First-principles data

When dissociation of adsorbed BH2OC(CH3)(CHC(CH3)(O)) into acac* and BH2* on Mo(321) (acac: acetylacetonate) is calculated with RPBE//rev-vdW-DF2 (remark: not checked against measurements), the reaction energy for separately adsorbed reactants and products is -0.72 eV.
When CH3CH(CH3)CH2CH(CH3)CH3* dissociation to CH3CH(CH3)CH2C(CH3)CH3* + H* at the (0001) surface of ruthenium is calculated with rev-vdW-DF2 (remark: not checked against measurements), the reaction energy for separately adsorbed reactants and products is 0.07 eV.